Simulation summary

When IrCoCuAl(110) (space group F$\bar{4}$3m) (slab thickness = 4.1 Å) is calculated with PBEsol, the surface energy is 2.2 J/m^2.